Computed values

compound; space group; case; theory; result
cubic WO2; Fm-3m, cubic; -; vdW-DF2; "density of states within about 0.2 eV of the Fermi level 1.814 states/eV per atom; mean Fermi velocity 1.648 10⁵ m/s; shear modulus (Hill average) 62.93 GPa; Young's modulus (Hill average) 174.7 GPa; elastic constant C11 323.7 GPa; elastic constant C12 228.7 GPa"
tetragonal LaTeSe2O; P4/nmm, tetragonal; under biaxial strain of +2.25% in the (001) plane; MVS; density of states within about 0.2 eV of the Fermi level 0.171 states/eV per atom
Y4N3; R-3m; -; rSCAN; density of states within about 0.2 eV of the Fermi level 0.233 states/eV per atom
WCr4Mo2; R-3m; -; SG4; density of states within about 0.2 eV of the Fermi level 0.672 states/eV per atom
hexagonal Zr4GaSnC2; P-6m2, hexagonal; -; r²SCAN; density of states within about 0.2 eV of the Fermi level 0.293 states/eV per atom
WGaCl6; F-43m; -; SOGGA; density of states within about 0.2 eV of the Fermi level 0.836 states/eV per atom
tetragonal Cr8Ru; I4/mmm, tetragonal; -; PBEsol; density of states within about 0.2 eV of the Fermi level 0.986 states/eV per atom
monoclinic Ca2Pd2Sn3Ge; Cm, monoclinic; -; v2-sregTM; density of states within about 0.2 eV of the Fermi level 0.363 states/eV per atom
tetragonal IrCoGa2; P4/mmm, tetragonal; -; r²SCAN; "density of states within about 0.2 eV of the Fermi level 0.286 states/eV per atom; mean Fermi velocity 6.049 10⁵ m/s; spin polarisation near the Fermi level 23.61 %; largest spin moment on one atom 0.807 μB"
U2Mn; P6/mmm; -; PBEsol+SOC; "density of states within about 0.2 eV of the Fermi level 1.673 states/eV per atom; largest spin moment on one atom 1.491 μB; largest orbital moment on one atom, in size 0.017 μB"
tetragonal Sr2Ti2Sb2OF2; I4/mmm, tetragonal; under biaxial strain of +2% in the (001) plane; LDA+SOC; density of states within about 0.2 eV of the Fermi level 0.457 states/eV per atom
monoclinic W2MoTe6; C2/m, monoclinic; -; SCAN; density of states within about 0.2 eV of the Fermi level 0.409 states/eV per atom
cubic CaAg; Pm-3m, cubic; -; v2-sregTM; "density of states within about 0.2 eV of the Fermi level 0.771 states/eV per atom; mean Fermi velocity 6.128 10⁵ m/s"
MgLa2CoCu; P4/mmm; -; HSE06; density of states within about 0.2 eV of the Fermi level 0.430 states/eV per atom
cubic MgZrPdAg; F-43m, cubic; using the MgZrPdZn cell parameters; r²SCAN; "density of states within about 0.2 eV of the Fermi level 0.699 states/eV per atom; mean Fermi velocity 4.376 10⁵ m/s; shear modulus (Hill average) 37.42 GPa; Young's modulus (Hill average) 103.2 GPa; elastic constant C11 175.7 GPa; elastic constant C12 126.3 GPa"
rhombohedral Au6Al; R-3, rhombohedral; -; PBEsol; density of states within about 0.2 eV of the Fermi level 0.324 states/eV per atom